Simulation summary

perovskite gadolinium orthogallate was studied in DFT (r2SCAN), where its mean linear thermal expansion at 300 K equals 8.2 ppm/K, its mean linear thermal expansion from 300 to 1000 K equals 9.5 ppm/K, its fully quasi harmonic thermal expansion at 300 K equals 8.5 ppm/K, its mean Gruneisen parameter at 300 K equals 1.60, its thermal pressure at 300 K equals 4.7 MPa/K and its zero point swelling equals 0.72 % of volume.
cubic trihafnium tetranitride was studied in DFT (r2SCAN), where its mean linear thermal expansion at 300 K equals 9.9 ppm/K, its mean linear thermal expansion from 300 to 1000 K equals 11.1 ppm/K, its fully quasi harmonic thermal expansion at 300 K equals 11.0 ppm/K, its mean Gruneisen parameter at 300 K equals 2.13, its thermal pressure at 300 K equals 6.2 MPa/K and its zero point swelling equals 0.63 % of volume.
tetragonal dimagnesium titanate was studied in DFT (r2SCAN), where its mean linear thermal expansion at 300 K equals 7.6 ppm/K, its mean linear thermal expansion from 300 to 1000 K equals 9.5 ppm/K, its fully quasi harmonic thermal expansion at 300 K equals 7.8 ppm/K, its mean Gruneisen parameter at 300 K equals 1.25, its thermal pressure at 300 K equals 3.5 MPa/K and its zero point swelling equals 0.93 % of volume. Experimentally, Mg2TiO4 (qandilite, Fd-3m) has a linear thermal expansion coefficient of 9.2 10⁻⁶/K (powder, 298 K, 25 C term of polynomial fit to lattice parameters over 25-890 C, high-temperature neutron diffraction).
Within DFT (r2SCAN), orthorhombic aluminium tetraoxycarbide (Cmc2_1) is found to have a mean linear thermal expansion at 300 K of 1.9 ppm/K, a mean linear thermal expansion from 300 to 1000 K of 3.7 ppm/K, a fully quasi harmonic thermal expansion at 300 K of 1.9 ppm/K, a mean Gruneisen parameter at 300 K of 0.35, a thermal pressure at 300 K of 0.75 MPa/K and a zero point swelling of 0.76 % of volume.